With DFT-r2SCAN, we obtain for Cu$_{10}$HSb$_2$Y$_2$ (space group P$\bar{4}$m2, #115) a density ρ of 7.90 g/cm³, an energy of cohesion of 3.91 eV per atom and a density of states at the Fermi energy of 0.247 per eV per atom.